DFT results

| formula | system | theory | remark | result |
|---|---|---|---|---|
| amorphous HfO$_{2}$ with 6.7 OH/nm² | reaction O-H* + Hf(NMe2)4 → O-Hf(NMe2)3* + HNMe2 (Hf(NMe2)4 = tetrakis(dimethylamido)hafnium) at a full inhibitor layer of butylphosphonic acid (bound by BuPO3H2 + OH* → PC4H10O3* + H2O; 3.3 per nm²), less one molecule per cell,, in-plane cell area 1.19 nm² | r2SCAN+rVV10 | one patch of a glass that a learned potential made | reacting H-N distance at the transition state 1.33 Å; reacting Hf-O distance at the transition state 3.29 Å; reacting O-H distance at the transition state 1.19 Å; reacting Hf-N distance at the transition state 2.15 Å |
| amorphous Si3N4 with 4.3 NH2 and 4.3 NH per nm² | reaction N-H* + Hf(NMe2)4 → N-Hf(NMe2)3* + HNMe2 (Hf(NMe2)4 = tetrakis(dimethylamido)hafnium) at a full inhibitor layer of butanal (bound by butanal → C4H8O*; 0.9 per nm²), 1.16 nm² cell | r2SCAN+rVV10 | one patch of a glass that a learned potential made; the slab has a lower form | reacting H-N distance at the transition state (shortest of 4) 1.02 Å; reacting H-N distance at the transition state (longest of 4) 2.15 Å; reacting Hf-N distance at the transition state (shorter of two) 2.34 Å; reacting Hf-N distance at the transition state (longer of two) 2.52 Å |
| amorphous Al2O3 with 7.2 OH per nm² | reaction O-H* + Mo(NtBu)2(NMe2)2 → O-Mo(NtBu)2(NMe2)* + HNMe2 (Mo(NtBu)2(NMe2)2 = bis(tert-butylimido)bis(dimethylamido)molybdenum) at a full inhibitor layer of ethanol (bound by EtOH + OH* → C2H5O* + H2O; 5.4 per nm²), less one molecule per cell,, 1.11 nm² cell | r2SCAN+rVV10 | one patch of a glass that a learned potential made; the slab has a lower form | reacting H-N distance at the transition state 1.36 Å; reacting Mo-O distance at the transition state 2.26 Å; reacting O-H distance at the transition state 1.13 Å; reacting Mo-N distance at the transition state 2.13 Å |
| amorphous SiO$_{2}$ with 4.1 OH/nm² | reaction O-H* + HfCp(NMe2)3 → O-Hf(C5H5)(NMe2)2* + HNMe2 (HfCp(NMe2)3 = (cyclopentadienyl)tris(dimethylamido)hafnium) at a full inhibitor layer of 1,3-dimethylimidazol-2-ylidene (bound by IMe + H* → C5H9N2*; 0.7 per nm²), in-plane cell area 1.45 nm² | r2SCAN+rVV10 | an unconfirmed saddle; one patch of a glass that a learned potential made; the slab has a lower form | reacting H-N distance at the transition state 1.40 Å; reacting Hf-O distance at the transition state 3.25 Å; reacting O-H distance at the transition state 1.10 Å; reacting Hf-N distance at the transition state 2.16 Å |
| bare Ru(0001) | reaction [C5H6O2]H* + Ta(NMe2)5 → [C5H6O2]Ta(NMe2)4* + HNMe2 (Ta(NMe2)5 = pentakis(dimethylamido)tantalum) at a full inhibitor layer of acetylacetone (enol) (bound by Hacac → C5H7O2* + ½ H2; 2.5 per nm²), less one molecule per cell,, 1.57 nm² cell | r2SCAN+rVV10 | - | reacting H-N distance at the transition state 1.50 Å; reacting Ta-O distance at the transition state 3.61 Å; reacting O-H distance at the transition state 1.10 Å; reacting Ta-N distance at the transition state 2.15 Å |
| pristine TiN(100) | reaction RuCp2 → C10H9Ru* + H* (by C-H scission, with the H going to the surface's N; RuCp2 = bis(cyclopentadienyl)ruthenium) at a full inhibitor layer of butanal (bound by butanal → C4H7O* + ½ H2; 5.6 per nm²), in-plane cell area 1.78 nm² | r2SCAN+rVV10 | a spectator ligand has slipped on or left its metal; an unconfirmed saddle; the inhibitors move aside, over an unknown barrier | reacting H-N distance at the transition state 1.18 Å; reacting C-H distance at the transition state 1.53 Å; reacting C-Ti distance at the transition state 2.39 Å |